DFT results

Pd6MnSb (P4/mmm, #123) was studied in DFT (r2SCAN), where its formation enthalpy equals -0.39 eV atom⁻¹. Ni4MgB4 (P42/n, #86) was studied in DFT (r2SCAN), where its formation enthalpy equals -0.22 eV atom⁻¹. GdFe2Si2 (I4/mmm) was studied in DFT (r2SCAN), where its formation enthalpy equals -0.55 eV atom⁻¹. Within DFT (r2SCAN), Ag3VO4 (P-43n) is found to have a formation enthalpy of -1.23 eV atom⁻¹. GaIrRuHf (F-43m, #216) was studied in DFT (r2SCAN), where its formation enthalpy equals -0.85 eV atom⁻¹. Within r2SCAN+U+rVV10, NiGa2Cl8 (C2/c) is found to have a formation enthalpy of -1.23 eV atom⁻¹. Within DFT (r2SCAN), Zn6Pd3Sr2 (P-62m, #189) is found to have a formation enthalpy of -0.43 eV atom⁻¹. Within r2SCAN+rVV10, MnTl2RbS4 (I-42m, #121) is found to have a formation enthalpy of -0.68 eV atom⁻¹. Within DFT (r2SCAN), CrW6V (Cmmm, #65) is found to have a formation enthalpy of 0.02 eV atom⁻¹. Within r2SCAN+rVV10, AgNa2Br2Cl (I4/mmm, #139) is found to have a formation enthalpy of -1.42 eV atom⁻¹. SnRhAuS3 (Cmcm, #63) was studied in DFT (r2SCAN), where its formation enthalpy equals -0.41 eV atom⁻¹. Within DFT (r2SCAN), AgMg4Sc (P4/mmm, #123) is found to have a formation enthalpy of -0.09 eV atom⁻¹. Within DFT (r2SCAN), Mg2AuIn (P4/mmm) is found to have a formation enthalpy of -0.38 eV atom⁻¹. Within r2SCAN+rVV10, VAg3TlSe4 (P-43m, #215) is found to have a formation enthalpy of -0.34 eV atom⁻¹. In2Te3 (indium(III) telluride) (C2/m, #12) was studied in r2SCAN+rVV10, where its formation enthalpy equals -0.33 eV atom⁻¹. In experiments on In2Te3 (F-43m), the formation enthalpy is -192 kJ/mol, or -0.398 eV/atom. Cm(CN2)Cl (P21/m, #11) was studied in DFT (r2SCAN), where its formation enthalpy equals -1.31 eV atom⁻¹. La4MgMo2O12 (P-1) was studied in r2SCAN+U, where its formation enthalpy equals -3.12 eV atom⁻¹. Within DFT (r2SCAN), K2ReF8 (potassium octafluororhenate(VI)) (Pnma, #62) is found to have a formation enthalpy of -2.74 eV atom⁻¹. Within DFT (r2SCAN), AlPd7Ge2 (I4/mmm, #139) is found to have a formation enthalpy of -0.55 eV atom⁻¹. Sc2YCs3Se6 (C2/m, #12) was studied in r2SCAN+rVV10, where its formation enthalpy equals -1.92 eV atom⁻¹. Zn2Ni2La (I4/mmm, #139) was studied in DFT (r2SCAN), where its formation enthalpy equals -0.32 eV atom⁻¹. Within r2SCAN+rVV10, LaNaTeS (R-3m, #166) is found to have a formation enthalpy of -1.86 eV atom⁻¹. Within r2SCAN+U, CrCdO3 (P-1, #2) is found to have a formation enthalpy of -1.76 eV atom⁻¹. Within DFT (r2SCAN), AgNbHf (P4/nmm, #129) is found to have a formation enthalpy of -0.07 eV atom⁻¹. Within DFT (r2SCAN), Mo5W4 (I4/mmm, #139) is found to have a formation enthalpy of 0.00 eV atom⁻¹. CeH3S3O12 (P63, #173) was studied in r2SCAN+U, where its formation enthalpy equals -1.81 eV atom⁻¹. Within DFT (r2SCAN), K2SbF5 (potassium pentafluoroantimonate(III)) (P21/c, #14) is found to have a formation enthalpy of -2.83 eV atom⁻¹. Within DFT (r2SCAN), BaAg2O4 (I41/a) is found to have a formation enthalpy of -1.07 eV atom⁻¹. Within r2SCAN+rVV10, Y8P3Te3Se (R-3m, #166) is found to have a formation enthalpy of -1.70 eV atom⁻¹. Within DFT (r2SCAN), Ag2PO4 (P-1, #2) is found to have a formation enthalpy of -1.31 eV atom⁻¹. Within r2SCAN+rVV10, NaH2Cl3 (P21/m, #11) is found to have a formation enthalpy of -1.11 eV atom⁻¹. C13H13F3O2 (P-1) was studied in r2SCAN+rVV10, where its formation enthalpy equals -0.42 eV atom⁻¹.